Simulation summary

BaTe4O9 [C2/c] / r2SCAN / K/μ 1.83 / v_l 3.27 km s⁻¹ / shear-wave speed c_s 1.84 km s⁻¹ / average speed of sound 2.05 km s⁻¹ / θ_D 236 K / amorphous limit of the lattice thermal conductivity 0.58 W/(m·K)
GaNbIr2 [P4/mmm] / r2SCAN (remark: metallic, and in good metals electrons carry most of the heat) / K/μ 2.11 / v_l 5.32 km s⁻¹ / shear-wave speed c_s 2.87 km s⁻¹ / average speed of sound 3.20 km s⁻¹ / θ_D 388 K / amorphous limit of the lattice thermal conductivity 1.0 W/(m·K)
InHf3 [I4/mmm] / r2SCAN (remark: metallic, and in good metals electrons carry most of the heat) / K/μ 1.71 / v_l 3.97 km s⁻¹ / shear-wave speed c_s 2.27 km s⁻¹ / average speed of sound 2.53 km s⁻¹ / θ_D 269 K / amorphous limit of the lattice thermal conductivity 0.61 W/(m·K)
RbZn2BO3Cl2 [R32] / r2SCAN / K/μ 2.46 / v_l 4.27 km s⁻¹ / shear-wave speed c_s 2.19 km s⁻¹ / average speed of sound 2.45 km s⁻¹ / θ_D 262 K / amorphous limit of the lattice thermal conductivity 0.62 W/(m·K)